Task: estimate the r2SCAN meta-GGA result for fcc ScH2.
Answer: magnetic moment per atom 0.00 μB per atom

Task: estimate the DFT-LDA result for γ-TiAl.
Answer: spin-fluctuation contribution μs to the electron-electron repulsion 0.44